Calculated properties

At the HSE06 level, a nearest-neighbor F$_{i}$–F$_{O}$ pair in monoclinic hafnium dioxide (lowest-energy structure taken separately for each charge) (remark: not checked against measurements) shows an ε(0/−) − E$_{v}$ of 5.64 eV, a pressure derivative of the (0/-1) level position above the valence-band maximum of 16 meV/GPa and a pressure dependence of the (0/-1) level depth below E$_{C}$, d(E$_{C}$ − E$_{T}$)/dP of -16 meV/GPa.
At the HSE06 level, the S vacancy in free-standing puckered monolayer GeS (remark: such values missed their lab check) shows an ε(+/0) − E$_{v}$ of 0.33 eV, an E$_{c}$ − ε(+/0) of 2.13 eV, a (+1/0) transition level referenced to vacuum of -5.26 eV, an ε(0/−) − E$_{v}$ of 2.08 eV, an E$_{c}$ − ε(0/−) of 0.38 eV and a (0/-1) transition level referenced to vacuum of -3.51 eV.
At the DD-RSH-CAM level, interstitial B in GeAsSe [Pnna] (remark: a charge may not be stable; a lower state may be missing; the guest may have taken a host atom's site; this method missed its lab check) shows an ε(3+/+) − E$_{v}$ of 0.21 eV and an E$_{c}$ − ε(3+/+) of 2.27 eV.
At the rev-vdW-DF2 level, K adatom defect on a suspended 1T-SnS$_{2}$ monolayer (remark: a shallow level, mostly set by the cell's size; depends on the cell's size; such values missed their lab check) shows an ε(+/0) − E$_{v}$ of 1.13 eV, an E$_{c}$ − ε(+/0) of 0.35 eV and a (+1/0) transition level referenced to vacuum of -5.81 eV.
At the rev-vdW-DF2 level, Ge_Se in free-standing monolayer InSe (remark: such values missed their lab check) shows an ε(2+/+) − E$_{v}$ of -0.43 eV, an E$_{c}$ − ε(2+/+) of 1.89 eV, a (+2/+1) transition level referenced to vacuum of -6.59 eV, an ε(+/0) − E$_{v}$ of 0.08 eV, an E$_{c}$ − ε(+/0) of 1.38 eV and a (+1/0) transition level referenced to vacuum of -6.08 eV.
According to HSE06, OH on S's site in free-standing monolayer 1T-ZrS2 (remark: a shallow level, mostly set by the cell's size; depends on the cell's size; such values missed their lab check) has an ε(+/0) − E$_{v}$ of 1.83 eV, an E$_{c}$ − ε(+/0) of 0.23 eV and a (+1/0) transition level referenced to vacuum of -5.28 eV.
According to HSE06, an Er-for-C substitution in 3C-CSi [F-43m, No. 216] (remark: a less sure level; a charge may not be stable; not checked against measurements; 4f levels left out) has an ε(4+/3+) − E$_{v}$ of 0.27 eV and an E$_{c}$ − ε(4+/3+) of 1.96 eV.
At the HISS level, Rh$_{i}$ in alpha-aluminium oxide (spin-polarized, total moment 0 μB at charge state +3 and 1 μB at charge state +2, not the lowest-energy structure but a metastable one at charge state +2) (remark: this method missed its lab check) shows an ε(3+/2+) − E$_{v}$ of 4.19 eV and an E$_{c}$ − ε(3+/2+) of 5.26 eV.
According to DD-RSH-CAM, P on N's site in wurtzite AlN [P63mc] has an ε(2+/+) − E$_{v}$ of 1.16 eV, an E$_{c}$ − ε(2+/+) of 5.24 eV, an ε(+/0) − E$_{v}$ of 1.48 eV and an E$_{c}$ − ε(+/0) of 4.91 eV.
According to DD-RSH-CAM, Re$_{In}$ in zinc-blende indium(III) phosphide (remark: spin-orbit coupling matters here, and is left out; less sure for a partly filled d or f shell; a charge may not be stable) has an ε(2+/+) − E$_{v}$ of 0.22 eV and an E$_{c}$ − ε(2+/+) of 1.23 eV.
At the DD-PBE0 on r2SCAN geometries level, an extra Co atom in porous organosilicate glass (SiCOH) with two methyl groups to three Si (averaged over the lowest-energy site in each cell) (remark: not checked against measurements; the glass is a bond-switching model; this method may prefer other sites) shows an ε(+/0) − E$_{v}$ of 6.65 eV and an ε(0/−) − E$_{v}$ of 8.21 eV.
At the r²SCAN level, Si on La's site in hexagonal La2O3 [P-3m1] (in its lowest form at each charge) (remark: not checked against measurements) shows an ε(+/−) − E$_{v}$ of 3.96 eV, a pressure derivative of the (+1/-1) level position above the valence-band maximum of 19 meV/GPa and a pressure dependence of the (+1/-1) level depth below E$_{C}$, d(E$_{C}$ − E$_{T}$)/dP of -17 meV/GPa.
According to HSE06, Sb on Si's site in FeSi-type RuSi [P213] (remark: an unsure finite-size correction; a level near a band edge may be too shallow; spin-orbit coupling matters here, and is left out; a less sure level; this method missed its lab check) has an ε(+/0) − E$_{v}$ of 0.42 eV and an E$_{c}$ − ε(+/0) of 0.33 eV.
At the G0W0@r2SCAN + r2SCAN relaxation energies level, C$_{i}$ in c-boron nitride (remark: a lower state may be missing; the host's gap may be too narrow; not converged with the cell's size; not checked against measurements) shows an ε(2+/+) − E$_{v}$ of 1.43 eV, an ε(+/0) − E$_{v}$ of 2.96 eV and an ε(0/−) − E$_{v}$ of 4.56 eV.
According to rev-vdW-DF2, (C_S–V_S) pair, both in one S plane, in free-standing trigonal-prismatic (2H) monolayer MoS$_{2}$ (remark: such values missed their lab check) has an ε(−/2−) − E$_{v}$ of 2.10 eV, an E$_{c}$ − ε(−/2−) of -0.37 eV and a (-1/-2) transition level referenced to vacuum of -4.06 eV.
According to HSE06, Au substituting for Mo in free-standing monolayer 2H-MoSe$_{2}$ (remark: the defect holds the carrier little better than the perfect sheet does; such values missed their lab check) has an ε(−/2−) − E$_{v}$ of 2.16 eV, an E$_{c}$ − ε(−/2−) of -0.18 eV and a (-1/-2) transition level referenced to vacuum of -3.56 eV.
According to r2SCAN with HSE06 band edges, Bi$_{C}$ in diamond (carbon) (remark: spin-orbit coupling matters here, and is left out; not converged with the cell's size; the host's gap may be too narrow; this method missed its lab check) has an ε(+/0) − E$_{v}$ of 4.38 eV, an E$_{c}$ − ε(+/0) of 0.92 eV, an ε(0/−) − E$_{v}$ of 5.16 eV and an E$_{c}$ − ε(0/−) of 0.14 eV.
At the HISS level, interstitial H next to interstitial O in InGaZnO4 [P2/m] (with its cations ordered, net spin 1 μB at charge 0 and 0 μB at charge -1) (remark: one charge is never the lowest (negative U); this method missed its lab check) shows an ε(0/−) − E$_{v}$ of 1.87 eV and an E$_{c}$ − ε(0/−) of 2.17 eV.
According to rev-vdW-DF2, Se_Pt in free-standing monolayer 1T-PtSe$_{2}$ (remark: such values missed their lab check) has an ε(+/0) − E$_{v}$ of -0.10 eV, an E$_{c}$ − ε(+/0) of 1.40 eV and a (+1/0) transition level referenced to vacuum of -5.96 eV.
According to DD-RSH-CAM, As on Se's site in cristobalite-like GeSe2 [I-42d] (remark: this method missed its lab check) has an ε(+/0) − E$_{v}$ of 0.62 eV, an E$_{c}$ − ε(+/0) of 2.25 eV, an ε(0/−) − E$_{v}$ of 1.58 eV and an E$_{c}$ − ε(0/−) of 1.29 eV.
At the DD-RSH-CAM level, Ti$_{i}$ in corundum-type gallia (remark: a lower state may be missing; the guest may have taken a host atom's site; less sure for a partly filled d or f shell; the host's gap may be too wide; this method missed its lab check) shows an ε(4+/3+) − E$_{v}$ of 4.18 eV and an E$_{c}$ − ε(4+/3+) of 1.72 eV.
According to r2SCAN with HSE06 band edges, interstitial As in HfZrO4 [P21] (an ordered alloy) (remark: a lower state may be missing; the guest may have taken a host atom's site; the host's gap may be too narrow) has an ε(−/3−) − E$_{v}$ of 3.72 eV and an E$_{c}$ − ε(−/3−) of 1.99 eV.
According to r2SCAN with HSE06 band edges, Sb$_{Y}$ in cubic yttrium(III) oxide [Ia$\bar{3}$, no. 206] (Wyckoff 8a site, 6-fold coordinated by O, mean neighbour distance 2.28 Å) (remark: the host's gap may be too narrow) has an ε(2+/0) − E$_{v}$ of 3.15 eV, an E$_{c}$ − ε(2+/0) of 2.51 eV, an ε(0/2−) − E$_{v}$ of 4.62 eV and an E$_{c}$ − ε(0/2−) of 1.04 eV.
At the dielectric-dependent range-separated hybrid r2SCAN level, a vacancy of W in free-standing monolayer 2H-WTe2 (remark: the defect holds the carrier little better than the perfect sheet does; a charge is only barely stable; such values missed their lab check) shows an ε(−/2−) − E$_{v}$ of 1.85 eV, an E$_{c}$ − ε(−/2−) of 0.05 eV and a (-1/-2) transition level referenced to vacuum of -3.35 eV.
At the DD-r2SCAN level, C$_{i}$ in alpha-quartz silicon dioxide [P3$_{2}$21, no. 154] (μ$_{tot}$(q = 0) = 0 μB, μ$_{tot}$(q = -1) = 1 μB) shows an ε(0/−) − E$_{v}$ of 7.39 eV and an E$_{c}$ − ε(0/−) of 3.19 eV.
According to rev-vdW-DF2, the Ge adatom on free-standing monolayer GeSe (puckered) (remark: an unsure charge correction; its spin or shape changed in this method; such values missed their lab check) has an ε(−/2−) − E$_{v}$ of 1.45 eV, an E$_{c}$ − ε(−/2−) of -0.26 eV and a (-1/-2) transition level referenced to vacuum of -3.26 eV.
According to G0W0@r2SCAN + r2SCAN+rVV10 relaxation energies, Ru$_{i}$ in ordered In$_{0.75}$Al$_{0.25}$As [P$\bar{4}$3m, no. 215] (alloy with an ordered atomic arrangement) (remark: a lower state may be missing; spin-orbit coupling matters here, and is left out; less sure for a partly filled d or f shell; not converged with the cell's size; not checked against measurements) has an ε(2+/+) − E$_{v}$ of 0.50 eV.
At the DD-r2SCAN level, Pb$_{Zr}$ in monoclinic zirconium oxide [P2$_{1}$/c, no. 14] (lowest-energy structure taken separately for each charge) (remark: not checked against measurements) shows an ε(0/2−) − E$_{v}$ of 3.55 eV, a pressure derivative of the (0/-2) level position above the valence-band maximum of 41 meV/GPa and a pressure dependence of the (0/-2) level depth below E$_{C}$, d(E$_{C}$ − E$_{T}$)/dP of -39 meV/GPa.
According to DD-RSH-CAM, N on O's site in anatase TiO2 [I41/amd] (remark: this method missed its lab check) has an ε(2+/−) − E$_{v}$ of 2.68 eV and an E$_{c}$ − ε(2+/−) of 1.98 eV.
According to HSE06, B$_{Sn}$ in cassiterite (stannic oxide) (remark: the host's gap may be too narrow; not checked against measurements) has an ε(3+/2+) − E$_{v}$ of 0.64 eV, an E$_{c}$ − ε(3+/2+) of 2.23 eV, an ε(2+/0) − E$_{v}$ of 1.22 eV, an E$_{c}$ − ε(2+/0) of 1.64 eV, an ε(0/−) − E$_{v}$ of 1.41 eV and an E$_{c}$ − ε(0/−) of 1.46 eV.
At the HSE06 + a hydrogenic model with r2SCAN's band mass level, Hf$_{Bi}$ in Aurivillius-phase SBT [Cmc2$_{1}$, no. 36] (remark: spin-orbit coupling matters here, and is left out; less sure for a partly filled d or f shell; the host's gap is unsure; this method missed its lab check) shows an ε(+/0) − E$_{v}$ of 3.79 eV and an E$_{c}$ − ε(+/0) of 0.00 eV.
According to r2SCAN+rVV10, the intralayer S interstitial in freestanding monolayer 2H-WS$_{2}$ under 4% biaxial tensile strain (remark: the same atoms are lower as another defect; an unsure charge correction; such values missed their lab check) has an ε(0/2−) − E$_{v}$ of 1.60 eV, an E$_{c}$ − ε(0/2−) of -0.58 eV and a (0/-2) transition level referenced to vacuum of -4.09 eV.